DFT results

With TASK, we obtain for an arsenic dangling bond with three Ga neighbours plus an added F atom, near the interface of a HfO$_2$ on GaAs(110) stack (0.9 Å into the GaAs from interface 1, the upper (110) face of GaAs against HfO2) (remark: one site in one model; one charge is only metastable; a lower structure may be missing; the passivant also bonds to other atoms; the passivant doesn't stay bonded at the defect; the defect moves or rebonds away from this site; the same calculation in HSE06 missed its lab check) an E$_t$ − E$_v$ (0/-1), GaAs of -0.73 eV.